Relaxed structures from a DFT study of Mn on Si's site at the perfect 60° dislocation in Si (Fd-3m)

They can include metastable forms and reference structures, such as a clean host or a free molecule. Learned potentials proposed many of the starting structures, and made any amorphous part.

The defect in the dipole's cell (MnSi575, charge -1, net moment 4 μB), relaxed in r2SCAN:
576
Lattice="18.2425 -18.9558 -1.0481 21.6862 18.9558 0.6063 0 0 15.3992" pbc="T T T"
Si 23.894 -0.387 -0.203
Si 26.061 0.477 -0.225
Si 17.626 -2.761 -0.063
Si 19.831 -16.2 0.012
Si 22.112 -15.394 0.024
Si 20.057 -6.713 0.049
Si 22.271 -5.911 0.046
Si 15.476 -3.599 0.006
Si 22.119 -3.544 -0.039
Si 24.335 -2.726 -0.02
Si 15.491 -15.436 0.069
Si 15.646 -13.085 0.136
Si 22.282 -13.026 0.072
Si 24.553 -12.259 0.111
Si 17.852 -12.249 0.09
Si 17.898 -9.889 0.107
Si 24.602 -9.863 0.107
Si 20.109 -9.078 0.082
Si 13.498 -6.837 0.146
Si 26.854 -6.629 0.118
Si 15.641 -5.953 0.087
Si 29.115 -3.261 0.136
Si 11.291 -3.181 0.143
Si 13.542 -9.156 0.177
Si 26.856 -9.059 0.165
Si 29.101 -5.728 0.181
Si 11.342 -9.89 0.343
Si 10.884 -0.932 0.33
Si 31.552 -2.613 0.379
Si 9.123 -6.147 0.48
Si 38.793 -0.429 0.519
Si 32.241 -0.3 0.493
Si 34.521 0.393 0.537
Si 6.907 -6.789 0.6
Si 9.135 -3.859 0.588
Si 34.957 2.728 0.733
Si 4.975 -2.742 0.756
Si 30.803 3.842 0.912
Si 33.033 6.758 0.888
Si 5.422 -0.406 0.97
Si 7.698 0.314 1.038
Si 1.138 0.416 0.976
Si 30.815 6.126 1.015
Si 8.397 2.623 1.134
Si 28.599 9.858 1.133
Si 28.694 3.015 1.28
Si 10.837 3.292 1.34
Si 10.84 5.747 1.295
Si 26.469 6.76 1.283
Si 13.085 9.064 1.314
Si 26.411 9.094 1.277
Si 24.294 13.066 1.345
Si 29.231 0.75 1.423
Si 17.674 5.911 1.428
Si 24.304 5.937 1.378
Si 13.091 6.638 1.357
Si 19.886 6.708 1.422
Si 19.833 9.071 1.397
Si 15.339 9.863 1.374
Si 22.044 9.877 1.369
Si 22.088 12.236 1.394
Si 15.386 12.257 1.377
Si 17.657 13.019 1.416
Si 24.443 15.42 1.419
Si 15.618 2.724 1.49
Si 22.312 2.748 1.523
Si 17.827 3.546 1.506
Si 24.459 3.588 1.461
Si 17.824 15.386 1.469
Si 20.105 16.187 1.479
Si 13.971 -0.459 1.672
Si 20.558 -0.409 1.708
Si 16.11 0.387 1.658
Si 22.743 0.41 1.708
Si 27.23 -0.298 1.789
Si 18.761 -3.564 1.877
Si 25.551 -3.498 1.942
Si 14.372 -2.81 1.925
Si 20.947 -2.756 1.864
Si 16.532 -16.243 1.975
Si 18.766 -15.399 1.95
Si 18.939 -13.039 2.004
Si 21.175 -12.233 1.998
Si 21.226 -9.865 2.006
Si 16.804 -9.095 2.038
Si 23.462 -9.074 2.022
Si 16.743 -6.742 2.012
Si 23.425 -6.695 1.984
Si 18.927 -5.924 1.966
Si 25.659 -5.88 2.021
Si 12.359 -3.909 2.047
Si 27.792 -2.618 2.006
Si 14.596 -12.26 2.073
Si 14.621 -9.924 2.097
Si 27.977 -9.913 2.109
Si 30.231 -6.607 2.133
Si 12.433 -6.192 2.123
Si 10.237 -9.167 2.305
Si 32.52 -5.88 2.253
Si 32.649 -3.496 2.299
Si 10.226 -6.866 2.366
Si 34.989 -2.765 2.361
Si 31.335 0.69 2.419
Si 5.858 -5.963 2.547
Si 8.114 -2.951 2.548
Si 35.517 -0.439 2.458
Si 37.778 0.376 2.469
Si 5.925 -3.634 2.647
Si 33.994 3.62 2.685
Si 10.837 -0.899 2.776
Si 31.792 2.958 2.781
Si 34.079 5.948 2.783
Si 2.182 -0.396 2.902
Si 4.466 0.413 2.939
Si 8.557 -0.667 2.958
Si 4.955 2.748 2.996
Si 29.719 6.829 2.979
Si 29.695 9.131 3.036
Si 7.298 3.472 3.061
Si 7.423 5.864 3.093
Si 27.564 6.008 3.205
Si 9.709 6.606 3.196
Si 11.962 9.912 3.218
Si 25.317 9.913 3.198
Si 25.342 12.247 3.246
Si 12.144 2.625 3.32
Si 27.65 3.673 3.288
Si 14.282 5.877 3.302
Si 21.01 5.916 3.35
Si 16.516 6.691 3.339
Si 23.195 6.729 3.302
Si 16.477 9.07 3.307
Si 23.136 9.082 3.285
Si 18.715 9.858 3.322
Si 18.765 12.225 3.337
Si 21.003 13.029 3.33
Si 25.551 2.787 3.399
Si 14.39 3.494 3.379
Si 21.175 3.558 3.429
Si 21.177 15.389 3.393
Si 23.417 16.224 3.372
Si 12.683 0.304 3.499
Si 18.992 2.748 3.451
Si 17.227 -0.422 3.621
Si 19.394 0.402 3.607
Si 23.915 -0.396 3.675
Si 26.075 0.479 3.681
Si 22.111 -3.553 3.812
Si 17.635 -2.766 3.792
Si 24.325 -2.741 3.833
Si 19.832 -16.198 3.865
Si 15.49 -15.436 3.914
Si 22.109 -15.388 3.874
Si 22.28 -13.024 3.922
Si 17.854 -12.252 3.94
Si 20.107 -9.082 3.93
Si 20.053 -6.718 3.896
Si 15.642 -5.956 3.942
Si 22.266 -5.92 3.895
Si 15.488 -3.601 3.85
Si 11.214 -3 3.857
Si 15.647 -13.081 3.979
Si 24.55 -12.259 3.959
Si 17.896 -9.891 3.957
Si 24.598 -9.867 3.956
Si 26.852 -9.069 4.015
Si 13.513 -6.873 4.05
Si 26.845 -6.644 3.97
Si 29.096 -5.759 4.035
Si 29.092 -3.31 3.989
Si 13.549 -9.184 4.055
Si 11.342 -9.906 4.198
Si 31.526 -2.651 4.216
Si 9.132 -6.097 4.319
Si 32.159 -0.336 4.326
Si 6.916 -6.753 4.444
Si 9.127 -3.797 4.412
Si 38.81 -0.438 4.382
Si 34.468 0.397 4.376
Si 4.999 -2.744 4.621
Si 34.951 2.731 4.579
Si 33.027 6.741 4.741
Si 1.129 0.42 4.826
Si 30.815 3.786 4.776
Si 5.519 -0.418 4.862
Si 30.811 6.085 4.863
Si 7.866 0.292 4.976
Si 8.428 2.629 4.995
Si 28.598 9.894 4.981
Si 10.846 5.751 5.149
Si 26.434 6.84 5.095
Si 26.397 9.155 5.106
Si 10.851 3.3 5.199
Si 24.298 5.944 5.223
Si 13.095 6.639 5.208
Si 13.086 9.065 5.164
Si 19.832 9.072 5.247
Si 15.342 9.858 5.227
Si 22.044 9.881 5.217
Si 15.39 12.248 5.232
Si 22.088 12.241 5.245
Si 24.3 13.061 5.198
Si 15.606 2.725 5.336
Si 28.724 2.962 5.258
Si 24.443 3.59 5.308
Si 17.67 5.909 5.277
Si 19.884 6.707 5.271
Si 17.66 13.011 5.269
Si 17.832 15.374 5.325
Si 24.457 15.418 5.279
Si 20.107 16.182 5.332
Si 22.297 2.753 5.367
Si 17.82 3.541 5.354
Si 13.84 -0.503 5.493
Si 20.544 -0.414 5.55
Si 16.007 0.376 5.489
Si 22.704 0.41 5.538
Si 18.76 -3.571 5.731
Si 20.942 -2.76 5.715
Si 27.252 -0.321 5.666
Si 16.528 -16.24 5.825
Si 18.765 -15.402 5.803
Si 23.419 -6.701 5.836
Si 18.931 -5.929 5.818
Si 12.288 -3.739 5.81
Si 25.542 -3.505 5.793
Si 14.375 -2.812 5.763
Si 18.938 -13.042 5.857
Si 14.605 -12.28 5.928
Si 21.174 -12.236 5.851
Si 21.223 -9.869 5.858
Si 16.806 -9.097 5.889
Si 23.46 -9.08 5.874
Si 16.748 -6.742 5.863
Si 12.386 -6.064 5.939
Si 25.653 -5.887 5.874
Si 27.79 -2.639 5.858
Si 14.635 -9.953 5.958
Si 27.976 -9.913 5.961
Si 30.231 -6.614 5.989
Si 10.242 -9.145 6.145
Si 32.519 -5.88 6.103
Si 32.645 -3.494 6.148
Si 10.219 -6.842 6.205
Si 34.987 -2.765 6.206
Si 35.496 -0.435 6.296
Si 37.769 0.379 6.313
Si 31.386 0.651 6.284
Si 5.874 -5.953 6.406
Si 8.176 -2.948 6.422
Si 29.1 0.882 6.387
Si 5.97 -3.621 6.513
Si 34.014 3.619 6.545
Si 31.823 2.941 6.644
Si 34.084 5.946 6.635
Si 2.156 -0.396 6.741
Si 4.422 0.423 6.754
Si 4.952 2.752 6.841
Si 29.713 6.851 6.809
Si 8.76 -0.723 6.916
Si 7.296 3.485 6.902
Si 7.421 5.872 6.939
Si 29.701 9.152 6.872
Si 27.506 6.172 7.026
Si 9.708 6.61 7.046
Si 27.574 3.889 7.056
Si 23.192 6.738 7.148
Si 23.137 9.09 7.134
Si 11.963 9.909 7.072
Si 25.322 9.915 7.061
Si 25.354 12.251 7.104
Si 12.148 2.594 7.179
Si 25.559 2.798 7.227
Si 14.389 3.484 7.233
Si 14.28 5.87 7.155
Si 21.009 5.918 7.199
Si 16.515 6.686 7.192
Si 16.477 9.066 7.161
Si 18.714 9.855 7.175
Si 18.763 12.222 7.193
Si 21 13.025 7.183
Si 21.169 15.385 7.247
Si 23.403 16.221 7.218
Si 18.985 2.748 7.299
Si 21.167 3.558 7.277
Si 17.211 -0.42 7.44
Si 12.749 0.278 7.425
Si 19.384 0.4 7.442
Si 23.818 -0.399 7.5
Si 25.956 0.448 7.481
Si 17.624 -2.762 7.636
Si 19.829 -16.203 7.72
Si 22.11 -15.397 7.728
Si 22.261 -5.922 7.747
Si 15.475 -3.599 7.706
Si 22.105 -3.557 7.662
Si 24.313 -2.735 7.679
Si 15.495 -15.44 7.774
Si 15.647 -13.088 7.839
Si 22.28 -13.03 7.775
Si 17.851 -12.253 7.792
Si 24.551 -12.264 7.813
Si 17.895 -9.893 7.808
Si 24.598 -9.87 7.809
Si 20.105 -9.084 7.783
Si 13.499 -6.834 7.845
Si 20.05 -6.721 7.75
Si 26.845 -6.644 7.822
Si 15.641 -5.952 7.787
Si 29.097 -3.301 7.841
Si 11.292 -3.178 7.843
Si 13.544 -9.153 7.876
Si 26.852 -9.069 7.867
Si 29.096 -5.754 7.888
Si 11.344 -9.882 8.041
Si 10.886 -0.93 8.029
Si 31.536 -2.638 8.066
Si 9.124 -6.141 8.181
Si 38.783 -0.43 8.248
Si 32.221 -0.332 8.209
Si 34.5 0.389 8.246
Si 6.908 -6.78 8.301
Si 9.136 -3.854 8.288
Si 34.962 2.723 8.436
Si 4.976 -2.743 8.457
Si 30.802 3.847 8.595
Si 33.033 6.768 8.58
Si 5.424 -0.407 8.672
Si 7.699 0.314 8.738
Si 1.132 0.413 8.691
Si 30.816 6.132 8.695
Si 29.042 0.928 8.841
Si 8.397 2.623 8.834
Si 28.595 9.87 8.834
Si 28.632 3.178 8.962
Si 10.838 3.292 9.04
Si 10.841 5.747 8.995
Si 26.426 6.837 8.991
Si 13.086 9.062 9.016
Si 26.391 9.149 8.983
Si 24.297 13.06 9.048
Si 24.434 3.599 9.132
Si 17.675 5.911 9.129
Si 24.287 5.949 9.071
Si 13.092 6.636 9.058
Si 19.888 6.708 9.123
Si 19.834 9.071 9.098
Si 15.34 9.861 9.079
Si 22.045 9.877 9.07
Si 22.088 12.236 9.095
Si 15.386 12.255 9.087
Si 17.658 13.018 9.122
Si 24.445 15.415 9.121
Si 15.618 2.725 9.191
Si 22.292 2.753 9.214
Si 17.826 3.546 9.207
Si 17.822 15.385 9.183
Si 20.103 16.186 9.187
Si 13.973 -0.458 9.374
Si 20.525 -0.412 9.412
Si 27.177 -0.283 9.424
Si 16.112 0.388 9.361
Si 22.694 0.412 9.405
Si 18.755 -3.568 9.578
Si 25.546 -3.488 9.637
Si 14.373 -2.809 9.626
Si 20.939 -2.757 9.564
Si 16.52 -16.246 9.686
Si 18.759 -15.401 9.655
Si 18.936 -13.041 9.708
Si 21.173 -12.234 9.7
Si 21.224 -9.866 9.708
Si 16.798 -9.1 9.739
Si 23.461 -9.073 9.723
Si 16.739 -6.747 9.713
Si 23.424 -6.693 9.684
Si 18.923 -5.928 9.667
Si 25.657 -5.874 9.721
Si 12.359 -3.907 9.747
Si 27.785 -2.596 9.696
Si 14.583 -12.269 9.771
Si 14.614 -9.931 9.797
Si 27.976 -9.915 9.812
Si 30.228 -6.613 9.84
Si 12.434 -6.19 9.823
Si 10.239 -9.164 10.004
Si 32.512 -5.87 9.959
Si 32.625 -3.48 10.012
Si 31.136 0.703 10.019
Si 10.228 -6.863 10.067
Si 34.968 -2.758 10.066
Si 8.115 -2.95 10.249
Si 35.44 -0.424 10.2
Si 37.73 0.379 10.188
Si 5.859 -5.962 10.251
Si 5.926 -3.633 10.35
Si 33.967 3.603 10.374
Si 10.838 -0.899 10.476
Si 31.762 2.926 10.455
Si 34.064 5.934 10.474
Si 2.187 -0.4 10.607
Si 4.47 0.412 10.641
Si 8.559 -0.667 10.659
Si 4.957 2.747 10.698
Si 29.72 6.832 10.666
Si 29.699 9.134 10.731
Si 7.299 3.472 10.762
Si 7.423 5.863 10.794
Si 27.597 3.786 10.948
Si 27.537 6.095 10.895
Si 9.709 6.605 10.897
Si 11.962 9.908 10.922
Si 25.314 9.92 10.924
Si 12.145 2.624 11.021
Si 14.283 5.876 11.004
Si 16.518 6.689 11.042
Si 23.193 6.73 11.006
Si 16.479 9.069 11.011
Si 23.135 9.083 10.988
Si 18.717 9.855 11.024
Si 18.767 12.222 11.041
Si 25.341 12.251 10.96
Si 21.005 13.026 11.032
Si 25.528 2.822 11.064
Si 14.391 3.493 11.081
Si 21.172 3.559 11.13
Si 21.008 5.917 11.054
Si 21.179 15.385 11.097
Si 23.419 16.219 11.074
Si 12.684 0.304 11.201
Si 18.99 2.747 11.153
Si 17.224 -0.424 11.329
Si 23.896 -0.381 11.348
Si 19.39 0.402 11.319
Si 26.043 0.516 11.316
Si 22.114 -3.546 11.511
Si 17.633 -2.768 11.494
Si 24.328 -2.72 11.529
Si 19.832 -16.198 11.565
Si 15.458 -15.441 11.616
Si 22.108 -15.387 11.574
Si 22.28 -13.022 11.622
Si 17.844 -12.255 11.64
Si 20.105 -9.081 11.631
Si 20.055 -6.716 11.597
Si 15.638 -5.962 11.642
Si 22.268 -5.912 11.595
Si 15.485 -3.606 11.552
Si 11.214 -3 11.557
Si 15.632 -13.086 11.679
Si 24.55 -12.256 11.66
Si 17.893 -9.893 11.657
Si 24.599 -9.864 11.657
Si 26.851 -9.064 11.716
Si 13.508 -6.882 11.75
Si 26.844 -6.638 11.669
Si 29.088 -5.751 11.734
Si 29.084 -3.3 11.68
Si 13.539 -9.195 11.755
Si 11.331 -9.926 11.895
Si 31.483 -2.612 11.917
Si 9.133 -6.098 12.02
Si 6.918 -6.758 12.145
Si 9.128 -3.798 12.113
Si 38.802 -0.436 12.077
Si 31.889 -0.246 12.065
Si 34.304 0.417 12.096
Si 5.001 -2.744 12.323
Si 34.907 2.726 12.283
Si 33.009 6.716 12.434
Si 1.125 0.421 12.522
Si 30.773 3.734 12.45
Si 30.793 6.042 12.543
Si 5.526 -0.419 12.562
Si 7.87 0.292 12.676
Si 8.43 2.629 12.695
Si 28.673 2.828 12.744
Si 28.602 9.887 12.682
Si 10.847 5.751 12.85
Si 26.447 6.824 12.832
Si 26.403 9.144 12.83
Si 10.852 3.3 12.899
Si 24.301 5.945 12.928
Si 13.095 6.639 12.909
Si 13.087 9.064 12.866
Si 19.833 9.069 12.95
Si 15.34 9.861 12.927
Si 22.045 9.877 12.922
Si 22.09 12.236 12.947
Si 15.387 12.254 12.933
Si 24.301 13.06 12.908
Si 15.608 2.724 13.038
Si 24.446 3.593 13.003
Si 17.672 5.906 12.98
Si 19.885 6.704 12.976
Si 17.658 13.013 12.967
Si 17.824 15.377 13.023
Si 24.46 15.417 12.983
Si 20.103 16.182 13.029
Si 22.3 2.756 13.068
Si 17.823 3.539 13.058
Si 13.839 -0.505 13.196
Si 27.298 -0.179 13.234
Si 16.006 0.375 13.194
Si 22.733 0.418 13.242
Si 20.564 -0.409 13.258
Si 18.763 -3.569 13.432
Si 20.947 -2.757 13.415
Si 16.518 -16.238 13.517
Si 18.759 -15.399 13.498
Si 21.176 -12.229 13.549
Si 23.436 -6.675 13.534
Si 18.931 -5.928 13.518
Si 12.286 -3.743 13.51
Si 25.577 -3.443 13.486
Si 14.373 -2.814 13.463
Si 27.831 -2.528 13.541
Si 18.937 -13.038 13.554
Si 14.588 -12.29 13.628
Si 21.23 -9.858 13.557
Si 16.8 -9.101 13.589
Si 23.469 -9.062 13.573
Si 16.747 -6.745 13.563
Si 12.384 -6.069 13.639
Si 25.675 -5.845 13.572
Si 14.627 -9.961 13.657
Si 27.977 -9.909 13.66
Si 30.229 -6.604 13.686
Si 10.241 -9.157 13.844
Si 32.514 -5.861 13.798
Si 32.63 -3.468 13.839
Si 10.217 -6.851 13.904
Si 34.977 -2.754 13.899
Si 35.457 -0.419 13.962
Si 37.746 0.383 13.993
Si 5.876 -5.957 14.106
Si 8.176 -2.95 14.122
Si 31.07 0.678 14.132
Si 5.97 -3.625 14.213
Si 33.962 3.597 14.25
Si 34.063 5.927 14.335
Si 2.162 -0.394 14.432
Si 4.427 0.425 14.449
Si 31.755 2.92 14.354
Mn 28.727 1.217 14.517
Si 4.955 2.753 14.538
Si 29.738 6.829 14.505
Si 8.759 -0.724 14.617
Si 7.298 3.487 14.601
Si 7.422 5.873 14.638
Si 29.702 9.134 14.57
Si 27.648 3.74 14.711
Si 27.569 6.061 14.72
Si 9.709 6.612 14.745
Si 23.141 9.084 14.838
Si 11.963 9.915 14.77
Si 25.328 9.904 14.777
Si 25.357 12.243 14.812
Si 12.147 2.593 14.879
Si 25.56 2.81 14.935
Si 14.388 3.483 14.933
Si 14.279 5.869 14.855
Si 21.014 5.914 14.904
Si 16.514 6.685 14.891
Si 23.199 6.731 14.857
Si 16.476 9.065 14.859
Si 18.713 9.855 14.873
Si 18.763 12.221 14.889
Si 20.999 13.024 14.881
Si 21.169 15.383 14.942
Si 23.403 16.226 14.915
Si 18.994 2.747 15.003
Si 21.178 3.555 14.985
Si 17.22 -0.42 15.141
Si 12.746 0.276 15.124
Si 19.397 0.4 15.146
